DFT results

Task: estimate the r²SCAN result for 4H-SiC:O (P63mc, 1.56% of Si sites, [O] = 7.6×10²⁰ cm⁻³) (periodic array of neutral dopants, site beside 4 C (hexagonal), at the undoped r2SCAN lattice, second-lowest competing form, site symmetry 3m) (remark: not checked against measurements).
Answer: energy relative to the preferred form with site symmetry m 0.48 eV, average distance from O to its nearest neighbors 2.000 Å, minimum nearest-neighbour distance of O 1.516 Å, maximum nearest-neighbour distance of O 2.161 Å and displacement Δr of O relative to the host lattice site 0.33 Å